Simulation summary

Crystal & Space group & expt. & Theory & Remark & E_form [eV per atom] \\
\hline
W2P3 & P-6m2, no. 187 & - & rev-vdW-DF2 & - & -0.38 \\
In2GaAs3 & Imm2, no. 44 & - & r²SCAN+D3(BJ) & doubtful: it includes the strain energy of another functional's geometry & -0.38 \\
AlGaTe3 & Cmc21, no. 36 & - & PET-OMat-S+D3(BJ) (machine-learned potential) & - & -0.32 \\
CsGaH2 & Cmcm & - & DFT-LDA & doubtful: it includes the strain energy of another functional's geometry & -0.30 \\
Ti2W2CN & I-4m2, no. 119 & - & TPSS & doubtful: it includes the strain energy of another functional's geometry & -0.59 \\
B8 beryllium sulfide & - & BeS (F-43m): formation enthalpy -55.8 kcal/mol, or -1.21 eV/atom (298 K) & rev-vdW-DF2 & - & -0.73 \\
ordered TaAl0.75Ga0.25B & Cm, no. 8 & - & r2SCAN meta-GGA & - & -0.52 \\
RuNiCu4 & P4/mmm, no. 123 & - & HSE06 hybrid DFT & - & 0.18 \\
KAgC2 & P4/mmm, no. 123 & - & DFT-LDA & - & 0.56 \\
CuAu2Ag6Sn3 & C2/m, no. 12 & - & rev-vdW-DF2 & doubtful: it includes the strain energy of another functional's geometry & 0.08 \\
AgInSb & Ima2, no. 46 & - & PET-OMAD-S (machine-learned potential) & - & 0.01 \\
Cd3Se2Te & P3m1, no. 156 & - & DFT (PBEsol) & - & -0.49 \\
NiPdP & P-62m, no. 189 & - & HSE06 hybrid DFT & - & -0.39 \\
BaPdAgIn & R3m & - & MACE-MPA-0 (machine-learned potential) & - & -0.46 \\
Sc3CoIn2 & P4/mmm, no. 123 & - & HSE06 hybrid DFT & - & -0.58 \\
GaAlB2Sb4 & Amm2 & - & DFT (PBEsol) & - & 0.29 \\
Mg2BiAsO6 & Cmcm, no. 63 & - & PBEsol+D3(BJ) & doubtful: it includes the strain energy of another functional's geometry & -1.89 \\
Nb3AlC & Pm-3m & - & DFT (PBEsol) & - & -0.23 \\
TiW2Al2 & P4/mbm & - & mBEEF & - & -0.04 \\
Ga3PO7 & R3m, no. 160 & - & SevenNet-0 (machine-learned potential) & - & -2.02 \\
MgTiRhGa & F-43m, no. 216 & - & DFT-LDA & - & -0.56 \\
BaReN3 & Cmcm, no. 63 & - & DFT (PBEsol) & - & -0.45 \\
half-Heusler yttrium platinum antimonide & - & - & DFT (PBEsol) & - & -1.24 \\
Nb5Mo & Cmmm, no. 65 & - & HSE06 hybrid DFT & - & -0.05 \\